a study of an altermagnet's splitting in HSE06 (with r2SCAN+U's k-mesh correction) gives Co3MnF12 in C2/c, #15 (remark: from a coarse k-mesh) a mean altermagnetic splitting in HSE06 of 0.157 eV.

a study of an altermagnet's splitting in HSE06 (with r2SCAN+U's k-mesh correction) gives LiNiO2 in I4_1/amd, #141 (remark: from a coarse k-mesh) a mean altermagnetic splitting in HSE06 of 0.024 eV.

a test of r2SCAN+U's magnetic order (no splitting calculated) predicts that beta-CrPO4 in Cmcm has a mean altermagnetic splitting in HSE06 of 0.000 eV.